First-principles data

According to r2SCAN+D3, CABB double perovskite (remark: the highest of several) has a longitudinal-optical (LO) phonon frequency at the Brillouin zone center of 180 cm-1. According to BLYP, brucite Mg(OH)2 [P-3m1] (remark: the highest of several in any direction) has a longitudinal-optical (LO) phonon frequency at the Brillouin zone center of 3742 cm-1. According to PBE+D3, wolframite nickel(II) tungstate (remark: the highest of several in any direction) has a longitudinal-optical (LO) phonon frequency at the Brillouin zone center of 824 cm-1.